First-principles data

intergranular diffusion of Al along the Σ9 (221)[1-10] symmetric tilt boundary in fcc Ir | RPBE (remark: the same calculation in r2SCAN missed its lab check) | relative energy of substitutional Al, referenced to the most stable Al state there: 0.00 eV | excess energy of the Al_Ir–V_Ir defect complex over the most favorable Al state there: 1.11 eV | relative energy of the Al interstitial or interstitialcy, referenced to the most stable Al state there: 1.16 eV